DFT results

the gas-phase dissociative electron attachment e⁻ + CaF → Ca + F⁻ was studied in CCSD(T)//ωB97X-D3(BJ) (remark: not checked against measurements), where its thermochemical threshold energy at 0 K equals 2.10 eV.

Within r²SCAN-D4//ωB97X-D3(BJ), the gas-phase dissociative electron attachment e⁻ + GeMe3(tBu) → GeMe2(tBu) + CH3⁻ (remark: not checked against measurements) is found to have a thermochemical threshold energy at 0 K of 3.28 eV.

Within B2GP-PLYP-D3(BJ)//ωB97X-D3(BJ), the gas-phase ion-pair formation e⁻ + Ni(CO)(PMe3) → Ni(CO)⁻ + PMe3⁺ + e⁻ (remark: not checked against measurements) is found to have a thermochemical threshold energy at 0 K of 9.18 eV.

Within PBE0-D3(BJ)//ωB97X-D3(BJ), the gas-phase dissociative ionization e⁻ + SiHMe(OEt) → SiMe(OEt)⁺ + H + 2 e⁻ (remark: not checked against measurements) is found to have a thermochemical threshold energy at 0 K of 9.99 eV.

the gas-phase dissociative ionization e⁻ + MoOCl(OtBu) → MoO(OtBu) + Cl⁺ + 2 e⁻ was studied in B2GP-PLYP-D3(BJ)//ωB97X-D3(BJ) (remark: not checked against measurements), where its thermochemical threshold energy at 0 K equals 17.27 eV.

the gas-phase dissociative ionization e⁻ + Cu(acac)(NCMe) → Cu(acac)⁺ + MeCN + 2 e⁻ (NCMe: acetonitrile, acac: acetylacetonato) was studied in r²SCAN-D4//ωB97X-D3(BJ) (remark: not checked against measurements; the double hybrid and the other functionals disagree), where its thermochemical threshold energy at 0 K equals 8.73 eV.

Within r²SCAN-D4//ωB97X-D3(BJ), GeH2⁻ formation through loss of neutral SiH3 in DEA to gaseous GeH2(SiH3) (remark: not checked against measurements) is found to have a thermochemical threshold energy at 0 K of 0.89 eV.

Within PBE0-D3(BJ)//ωB97X-D3(BJ), the dissociative attachment process e + GeH(OH)3 → H⁻ + Ge(OH)3 in the gas phase (remark: not checked against measurements) is found to have a thermochemical threshold energy at 0 K of 2.77 eV.

Within r²SCAN-D4//ωB97X-D3(BJ), the ionizing electron–molecule collision e + Ga(NCO) → NCO + Ga⁺ + 2e in the gas phase (remark: not checked against measurements) is found to have a thermochemical threshold energy at 0 K of 10.74 eV.

Within PBE0-D3(BJ)//ωB97X-D3(BJ), the gas-phase ion-pair formation e⁻ + TaCl4(NEtMe) → TaCl3(NEtMe)⁺ + Cl⁻ + e⁻ (remark: not checked against measurements) is found to have a thermochemical threshold energy at 0 K of 6.57 eV.

the electron-induced dipolar dissociation of gaseous In(SiH3)2 into In(SiH3)⁺ and SiH3⁻ was studied in r²SCAN-D4//ωB97X-D3(BJ) (remark: not checked against measurements), where its thermochemical threshold energy at 0 K equals 7.11 eV.

the gas-phase dissociative ionization e⁻ + SeCl(NEtMe) → SeCl⁺ + NEtMe + 2 e⁻ was studied in PBE0-D3(BJ)//ωB97X-D3(BJ) (remark: not checked against measurements), where its thermochemical threshold energy at 0 K equals 11.54 eV.

Br-atom loss on electron ionization of gaseous PtOBr2 (products: PtOBr⁺ + Br + 2 e⁻) was studied in PBE0-D3(BJ)//ωB97X-D3(BJ) (remark: not checked against measurements; a ground state's spin is unsure), where its thermochemical threshold energy at 0 K equals 11.97 eV.

the gas-phase ion-pair formation e⁻ + chd → C6H7⁺ (SMILES [CH]1C=CC=CC1) + H⁻ + e⁻ (parent molecule: 1,3-cyclohexadiene) was studied in B2GP-PLYP-D3(BJ)//ωB97X-D3(BJ) (remark: not checked against measurements), where its thermochemical threshold energy at 0 K equals 9.21 eV.

the gas-phase ion-pair formation e⁻ + SiMe3(OiPr) → SiMe2(OiPr)⁺ + CH3⁻ + e⁻ was studied in PBE0-D3(BJ)//ωB97X-D3(BJ) (remark: not checked against measurements), where its thermochemical threshold energy at 0 K equals 9.76 eV.

Within CCSD(T)//ωB97X-D3(BJ), the gas-phase dissociative electron attachment e⁻ + P(OH)2 → P(OH) + OH⁻ (remark: not checked against measurements) is found to have a thermochemical threshold energy at 0 K of 2.25 eV.

the gas-phase dissociative electron attachment e⁻ + LaCl2(OMe) → LaCl2⁻ + OCH3 was studied in r²SCAN-D4//ωB97X-D3(BJ) (remark: not checked against measurements), where its thermochemical threshold energy at 0 K equals 3.55 eV.

Within PBE0-D3(BJ)//ωB97X-D3(BJ), the gas-phase dissociative electron attachment e⁻ + ZnCl2(PMe3) → ZnCl(PMe3)⁻ (as loosely held pieces) + Cl (remark: not checked against measurements) is found to have a thermochemical threshold energy at 0 K of 3.09 eV.

Within CCSD(T)//ωB97X-D3(BJ), the gas-phase ion-pair formation e⁻ + GeMe2(OMe) → GeMe(OMe)⁺ + CH3⁻ + e⁻ (remark: not checked against measurements) is found to have a thermochemical threshold energy at 0 K of 9.78 eV.

the gas-phase dissociative electron attachment e⁻ + ZrF → Zr + F⁻ was studied in PBE0-D3(BJ)//ωB97X-D3(BJ) (remark: not checked against measurements; a ground state's spin is unsure; an atom's spin-orbit lowering may be too small), where its thermochemical threshold energy at 0 K equals 3.06 eV.

Within B2GP-PLYP-D3(BJ)//ωB97X-D3(BJ), the dissociative attachment process e + WF2Cl3 → F⁻ + WFCl3 in the gas phase (remark: not checked against measurements) is found to have a thermochemical threshold energy at 0 K of 1.26 eV.

the gas-phase dissociative ionization e⁻ + TiF(NMe2) → TiF⁺ + NMe2 + 2 e⁻ was studied in B2GP-PLYP-D3(BJ)//ωB97X-D3(BJ) (remark: not checked against measurements), where its thermochemical threshold energy at 0 K equals 10.49 eV.

Within ωB97M-V//ωB97X-D3(BJ), the gas-phase ion-pair formation e⁻ + GaCl2(OMe) → GaCl(OMe)⁺ + Cl⁻ + e⁻ (remark: not checked against measurements) is found to have a thermochemical threshold energy at 0 K of 8.39 eV.

the gas-phase dissociative electron attachment e⁻ + Ni(MeCp)(allyl) → Ni(allyl) + MeCp⁻ was studied in r²SCAN-D4//ωB97X-D3(BJ) (remark: not checked against measurements), where its thermochemical threshold energy at 0 K equals 2.64 eV.

Within PBE0-D3(BJ)//ωB97X-D3(BJ), the process e⁻ + LaH2(NH2) → LaH2 + NH2⁻ (dissociative attachment, gas phase) (remark: not checked against measurements) is found to have a thermochemical threshold energy at 0 K of 3.51 eV.

the gas-phase dissociative ionization e⁻ + GeMe(NH2)3 → Ge(NH2)3⁺ + CH3 + 2 e⁻ was studied in ωB97M-V//ωB97X-D3(BJ) (remark: not checked against measurements), where its thermochemical threshold energy at 0 K equals 9.36 eV.

Within ωB97M-V//ωB97X-D3(BJ), the gas-phase dissociative ionization e⁻ + WOS2 → WOS + S⁺ + 2 e⁻ (remark: not checked against measurements; a ground state's spin is unsure; spin-contaminated) is found to have a thermochemical threshold energy at 0 K of 14.90 eV.

Within PBE0-D3(BJ)//ωB97X-D3(BJ), the gas-phase dissociative electron attachment e⁻ + WOCl4(NCMe) → WOCl4⁻ + MeCN (NCMe: acetonitrile) (remark: not checked against measurements) is found to have a thermochemical threshold energy at 0 K of -2.88 eV.

SO⁻ formation by electron attachment to gas-phase SOBr with loss of a neutral bromine atom was studied in B2GP-PLYP-D3(BJ)//ωB97X-D3(BJ) (remark: not checked against measurements), where its thermochemical threshold energy at 0 K equals 0.68 eV.

the dipolar dissociation (DD) channel e + CoOI2 → I⁻ + [CoOI]⁺ + e (gas phase, rearranged cation) was studied in CCSD(T)//ωB97X-D3(BJ) (remark: not checked against measurements; a ground state's spin is unsure), where its thermochemical threshold energy at 0 K equals 7.19 eV.

Within ωB97M-V//ωB97X-D3(BJ), the electron-induced dipolar dissociation of gaseous Mg(CF3)Cl into MgCl⁺ and CF3⁻ (remark: not checked against measurements) is found to have a thermochemical threshold energy at 0 K of 8.70 eV.

the gas-phase ion-pair formation e⁻ + RuMeCl3 → RuMeCl2⁺ + Cl⁻ + e⁻ was studied in ωB97M-V//ωB97X-D3(BJ) (remark: not checked against measurements; a ground state's spin is unsure), where its thermochemical threshold energy at 0 K equals 8.13 eV.